tetragonal AgMoZn₂ [#123] by r²SCAN → per-atom electron population of the occupied Mo(4d) states 5.7, Mo 4d-band center vs. EF (occupied states) -2.41 eV, per-atom electron population of the occupied Ag(4d) states 9.9, Ag 4d-band center vs. EF (occupied states) -5.25 eV, per-atom electron population of the occupied Zn(3d) states 10, Zn 3d-band center vs. EF (occupied states) -7.54 eV
tetragonal Al₂MgNi₃ [#123] by r²SCAN → real relative permittivity (n² − k²) at 633 nm -2.8, imaginary dielectric function ε2(633 nm) 9.3
tetragonal GaHgInTe₄ [#82] by HSE → theoretical direct band gap 1.42 eV, theoretical Eg (with SOC) 1.11 eV, theoretical minimum direct band gap with spin-orbit coupling 1.11 eV
AuGaTe2 [I-42d] by HSE → theoretical band gap Eg 0.28 eV
monoclinic CGaLa₃ [#12] by r²SCAN → minimum La–C interatomic distance 2.60 Å, nearest-neighbour Ga–Ga distance 2.79 Å
cubic Ga₆PdY₂ [#225] by r²SCAN → reflectance at a wavelength of 450 nm 55 %, reflectance at a wavelength of 550 nm 62 %, reflectance at a wavelength of 633 nm 59 %, reflectance at a wavelength of 650 nm 57 %
BaSrS2 [R-3m] by r2SCAN+rVV10 → modulus of rigidity 30.4 GPa, Young's modulus (Y) 75.8 GPa, Poisson ratio (ν) 0.25, ρ_calc 4.02 g/cm3, K 50.0 GPa, universal elastic anisotropy (AU) 0.77
monoclinic Br₉Cr₂PbRb₃ [#8] by r2SCAN+U+rVV10 → volume per atom 32.5 Å3/atom
monoclinic NiP₄Ru [#10] by r²SCAN → per-atom electron population of the occupied Ni(3d) states 8.7, Ni 3d-band center vs. EF (occupied states) -3.47 eV, per-atom electron population of the occupied Ru(4d) states 7.3, Ru 4d-band center vs. EF (occupied states) -3.45 eV, per-atom electron population of the occupied P(3p) states 3.4, P 3p-band center vs. EF (occupied states) -4.50 eV
orthorhombic CuGaLaZn₂ [#44] by r²SCAN → modulus of rigidity 33.4 GPa, Young's modulus (Y) 88.3 GPa, Poisson ratio (ν) 0.32, ρ_calc 7.09 g/cm3, K 82.5 GPa, universal elastic anisotropy (AU) 1.6
tetragonal Al₂AsSb [#115] by r2SCAN+rVV10 shifted to the HSE06 gap → n(E ⊥ c) at 589 nm 3.36, refractive index nc at 589 nm 3.39
monoclinic Br₄HgKRb [#11] by HSE → theoretical band gap Eg 3.42 eV
empressite (AgTe) by r2SCAN+rVV10 → hole effective mass along the a axis 0.87 m_e, hole eff. mass (b direction) 0.95 m_e, m*h,∥c 2.4 m_e
orthorhombic CaZn₅ [#62] by r²SCAN → volume per atom 17.8 Å3/atom
trigonal As₂O₆Tl [#162] by r²SCAN → electric field gradient Vzz at As 2.97 ×10²¹ V/m², ηQ(As) 0.00, unsigned quadrupole coupling constant (QCC) of As 22.3 MHz, highest-frequency As NQR line 11.2 MHz
monoclinic Pd₅Te [#12] by r²SCAN → C11 190 GPa, C12 145 GPa, C13 107 GPa, C22 190 GPa, C23 124 GPa, C33 192 GPa